First-principles data

interstitial H in amorphous In-Ga-Zn oxide (In:Ga:Zn = 1:1:4), charge -1, with H bonded to Zn at 1.65 Å, Zn at 2.03 Å, and 2.49 Å from the nearest O
functional: r2SCAN
remark: a learned potential made the glass; this method's wavenumbers just missed their lab check
highest-frequency H vibrational mode (harmonic): 1484 cm^-1
Bader charge of the hydrogen atom: -0.47 e

interstitial H in amorphous In-Zn oxide (In:Zn = 5:1), charge -1, with H bonded to In at 1.77 Å, In at 1.89 Å, and 2.64 Å from the nearest O
functional: r2SCAN
remark: a learned potential made the glass; this method's wavenumbers just missed their lab check
highest-frequency H vibrational mode (harmonic): 1804 cm^-1
Bader charge of the hydrogen atom: -0.41 e

one hydrogen atom at an oxygen vacancy site in amorphous InGaZnO4 with a low density of 5.53 g/cm³, one H–Ga bond (1.65 Å) and one H–In bond (2.07 Å), first O neighbour of H at 2.77 Å, defect in the +1 charge state
functional: r2SCAN
remark: a learned potential made the glass; this method's wavenumbers just missed their lab check
highest-frequency H vibrational mode (harmonic): 1598 cm^-1
Bader charge of the hydrogen atom: -0.49 e

an O vacancy holding one H in amorphous In-Zn oxide (In:Zn = 2:1), charge +1, with H bonded to Zn at 1.74 Å, In at 2.15 Å, In at 2.21 Å, and 2.53 Å from the nearest O
functional: r2SCAN
remark: a learned potential made the glass; this method's wavenumbers just missed their lab check
highest-frequency H vibrational mode (harmonic): 1198 cm^-1
Bader charge of the hydrogen atom: -0.50 e

H_i in a-In-Zn-O (In:Zn = 1:3), net charge -1, bond lengths: H-Zn 1.77/1.90 Å, H-In 2.10 Å, closest H-O contact: 2.50 Å
functional: r2SCAN
remark: a learned potential made the glass; this method's wavenumbers just missed their lab check
highest-frequency H vibrational mode (harmonic): 1165 cm^-1
Bader charge of the hydrogen atom: -0.45 e

H_i in a-Ga-Zn-O (Ga:Zn = 1:2), Ga-bound H in charge state -1, bond length 1.52 Å, min. H···O separation 2.26 Å
functional: r2SCAN
remark: a learned potential made the glass; this method's wavenumbers just missed their lab check
highest-frequency H vibrational mode (harmonic): 2093 cm^-1
Bader charge of the hydrogen atom: -0.33 e

H_i in a-In-Zn-O (In:Zn = 1:1), charge: -1, H–In bonds: 1.75 Å and 1.90 Å, nearest O to H: 2.31 Å
functional: r2SCAN
remark: a learned potential made the glass; this method's wavenumbers just missed their lab check
highest-frequency H vibrational mode (harmonic): 1843 cm^-1
Bader charge of the hydrogen atom: -0.43 e

interstitial H in amorphous In-Ga-Zn oxide (In:Ga:Zn = 1:3:2), charge -1, with H bonded to Zn at 1.68 Å, Zn at 1.72 Å, and 2.40 Å from the nearest O
functional: r2SCAN
remark: a learned potential made the glass; this method's wavenumbers just missed their lab check
highest-frequency H vibrational mode (harmonic): 1564 cm^-1
Bader charge of the hydrogen atom: -0.45 e

H_O (one H on an O site) in amorphous In-Ga-Zn oxide with In:Ga:Zn = 1:4:1, Ga-bound H in charge state -1, bond length 1.53 Å, min. H···O separation 2.72 Å
functional: r2SCAN
remark: a learned potential made the glass; this method's wavenumbers just missed their lab check
highest-frequency H vibrational mode (harmonic): 2041 cm^-1
Bader charge of the hydrogen atom: -0.33 e

H_i defect in amorphous In-Ga-Zn oxide, cation ratio In:Ga:Zn = 3:1:2, charge: -1, H–Zn bonds: 1.64 Å and 1.79 Å, nearest O to H: 2.77 Å
functional: r2SCAN
remark: a learned potential made the glass; this method's wavenumbers just missed their lab check
highest-frequency H vibrational mode (harmonic): 1488 cm^-1
Bader charge of the hydrogen atom: -0.42 e

H_O (one H on an O site) in amorphous In-Ga-Zn oxide with In:Ga:Zn = 5:1:3, charge: +1, H–In bonds: 1.85 Å and 2.17 Å, nearest O to H: 2.79 Å
functional: r2SCAN
remark: a learned potential made the glass; this method's wavenumbers just missed their lab check
highest-frequency H vibrational mode (harmonic): 1419 cm^-1
Bader charge of the hydrogen atom: -0.47 e

an O vacancy holding one H in amorphous In-Ga oxide (In:Ga = 1:1), charge -1, with H bonded to Ga at 1.64 Å, In at 2.09 Å, and 2.48 Å from the nearest O
functional: r2SCAN
remark: a learned potential made the glass; this method's wavenumbers just missed their lab check
highest-frequency H vibrational mode (harmonic): 1655 cm^-1
Bader charge of the hydrogen atom: -0.49 e

O vacancy with one H inside, in amorphous GaZnO (cation ratio Ga:Zn = 5:1), charge: -1, H–Ga bonds: 1.55 Å and 2.13 Å, nearest O to H: 2.69 Å
functional: r2SCAN
remark: a learned potential made the glass; this method's wavenumbers just missed their lab check
highest-frequency H vibrational mode (harmonic): 1949 cm^-1
Bader charge of the hydrogen atom: -0.41 e

an O vacancy holding one H in amorphous In-Ga-Zn oxide (In:Ga:Zn = 2:1:2), charge -1, with H bonded to Zn at 1.65 Å, Zn at 1.69 Å, and 2.43 Å from the nearest O
functional: r2SCAN
remark: a learned potential made the glass; this method's wavenumbers just missed their lab check
highest-frequency H vibrational mode (harmonic): 1618 cm^-1
Bader charge of the hydrogen atom: -0.46 e

interstitial H in amorphous Ga2O3, charge -1, with H bonded to Ga at 1.54 Å, Ga at 2.15 Å, and 2.35 Å from the nearest O
functional: r2SCAN
remark: a learned potential made the glass; this method's wavenumbers just missed their lab check
highest-frequency H vibrational mode (harmonic): 2037 cm^-1
Bader charge of the hydrogen atom: -0.43 e

H_i in a-In-Ga-O (In:Ga = 2:1), Ga-bound H in charge state -1, bond length 1.53 Å, min. H···O separation 2.59 Å
functional: r2SCAN
remark: a learned potential made the glass; this method's wavenumbers just missed their lab check
highest-frequency H vibrational mode (harmonic): 2013 cm^-1
Bader charge of the hydrogen atom: -0.37 e

O vacancy with one H inside, in amorphous InGaO (cation ratio In:Ga = 3:1), charge: +1, H–In bonds: 1.97 Å and 2.00 Å, nearest O to H: 2.77 Å
functional: r2SCAN
remark: a learned potential made the glass; this method's wavenumbers just missed their lab check
highest-frequency H vibrational mode (harmonic): 1235 cm^-1
Bader charge of the hydrogen atom: -0.50 e

O vacancy with one H inside, in amorphous InSiO (cation ratio In:Si = 5:1), charge q = +1, H threefold coordinated to In at 1.93, 2.00 and 2.18 Å, with its closest O 2.55 Å away
functional: r2SCAN
remark: a learned potential made the glass; this method's wavenumbers just missed their lab check
highest-frequency H vibrational mode (harmonic): 1380 cm^-1
Bader charge of the hydrogen atom: -0.48 e

H_i in a-In-Zn-O (In:Zn = 1:2), charge -1, with H bonded to Zn at 1.65 Å, In at 1.82 Å, Zn at 2.19 Å, and 2.51 Å from the nearest O
functional: r2SCAN
remark: a learned potential made the glass; this method's wavenumbers just missed their lab check
highest-frequency H vibrational mode (harmonic): 1708 cm^-1
Bader charge of the hydrogen atom: -0.43 e

interstitial H in amorphous In-Ga-Zn oxide (In:Ga:Zn = 1:2:1), charge -1, with H bonded to Ga at 1.54 Å, and 2.73 Å from the nearest O
functional: r2SCAN
remark: a learned potential made the glass; this method's wavenumbers just missed their lab check
highest-frequency H vibrational mode (harmonic): 1980 cm^-1
Bader charge of the hydrogen atom: -0.38 e

O vacancy with one H inside, in amorphous GaZnO (cation ratio Ga:Zn = 2:1), one H–Ga bond (1.57 Å) and one H–Zn bond (2.01 Å), first O neighbour of H at 2.57 Å, defect in the -1 charge state
functional: r2SCAN
remark: a learned potential made the glass; this method's wavenumbers just missed their lab check
highest-frequency H vibrational mode (harmonic): 1885 cm^-1
Bader charge of the hydrogen atom: -0.43 e

O vacancy with one H inside, in amorphous GaZnO (cation ratio Ga:Zn = 1:5), charge: -1, H–Zn bonds: 1.63 Å and 1.65 Å, nearest O to H: 2.75 Å
functional: r2SCAN
remark: a learned potential made the glass; this method's wavenumbers just missed their lab check
highest-frequency H vibrational mode (harmonic): 1762 cm^-1
Bader charge of the hydrogen atom: -0.45 e

H_i defect in amorphous In-Ga-Zn oxide, cation ratio In:Ga:Zn = 1:1:2, one H–Zn bond (1.72 Å) and one H–In bond (1.94 Å), first O neighbour of H at 2.75 Å, defect in the -1 charge state
functional: r2SCAN
remark: a learned potential made the glass; this method's wavenumbers just missed their lab check
highest-frequency H vibrational mode (harmonic): 1457 cm^-1
Bader charge of the hydrogen atom: -0.45 e

H_O (one H on an O site) in amorphous In-Ga-Zn oxide with In:Ga:Zn = 3:2:1, one H–Ga bond (1.62 Å) and one H–In bond (2.40 Å), first O neighbour of H at 2.51 Å, defect in the +1 charge state
functional: r2SCAN
remark: a learned potential made the glass; this method's wavenumbers just missed their lab check
highest-frequency H vibrational mode (harmonic): 1611 cm^-1
Bader charge of the hydrogen atom: -0.45 e

interstitial H in amorphous In-Ga-Zn oxide (In:Ga:Zn = 4:2:3), charge -1, with H bonded to In at 1.87 Å, In at 1.90 Å, and 2.79 Å from the nearest O
functional: r2SCAN
remark: a learned potential made the glass; this method's wavenumbers just missed their lab check
highest-frequency H vibrational mode (harmonic): 1614 cm^-1
Bader charge of the hydrogen atom: -0.44 e

H_O (one H on an O site) in amorphous In-Ga-Zn oxide with In:Ga:Zn = 4:1:1, charge: +1, H–In bonds: 1.85 Å and 2.19 Å, nearest O to H: 2.61 Å
functional: r2SCAN
remark: a learned potential made the glass; this method's wavenumbers just missed their lab check
highest-frequency H vibrational mode (harmonic): 1332 cm^-1
Bader charge of the hydrogen atom: -0.46 e

H_O (one H on an O site) in amorphous In-Ga-Zn oxide with In:Ga:Zn = 2:1:1, one H–Ga bond (1.71 Å) and one H–In bond (1.95 Å), first O neighbour of H at 2.60 Å, defect in the -1 charge state
functional: r2SCAN
remark: a learned potential made the glass; this method's wavenumbers just missed their lab check
highest-frequency H vibrational mode (harmonic): 1476 cm^-1
Bader charge of the hydrogen atom: -0.46 e

H_O (one H on an O site) in amorphous In-Al-Zn oxide with In:Al:Zn = 3:1:2, one H–Zn bond (1.72 Å) and one H–In bond (2.25 Å), first O neighbour of H at 2.71 Å, defect in the +1 charge state
functional: r2SCAN
remark: a learned potential made the glass; this method's wavenumbers just missed their lab check
highest-frequency H vibrational mode (harmonic): 1258 cm^-1
Bader charge of the hydrogen atom: -0.50 e

H_i in a-In-Zn-O (In:Zn = 1:5), charge: -1, H–Zn bonds: 1.58 Å and 1.90 Å, nearest O to H: 2.49 Å
functional: r2SCAN
remark: a learned potential made the glass; this method's wavenumbers just missed their lab check
highest-frequency H vibrational mode (harmonic): 1729 cm^-1
Bader charge of the hydrogen atom: -0.44 e

H_O (one H on an O site) in amorphous In-Ga-Zn oxide with In:Ga:Zn = 2:1:3, q = -1, d(H–Zn) = 1.61 Å, d(H–In) = 2.11, 2.33 Å, nearest H···O = 2.73 Å
functional: r2SCAN
remark: a learned potential made the glass; this method's wavenumbers just missed their lab check
highest-frequency H vibrational mode (harmonic): 1578 cm^-1
Bader charge of the hydrogen atom: -0.48 e

O vacancy with one H inside, in amorphous GaZnO (cation ratio Ga:Zn = 1:1), charge: -1, H–Zn bonds: 1.63 Å and 1.77 Å, nearest O to H: 2.60 Å
functional: r2SCAN
remark: a learned potential made the glass; this method's wavenumbers just missed their lab check
highest-frequency H vibrational mode (harmonic): 1580 cm^-1
Bader charge of the hydrogen atom: -0.42 e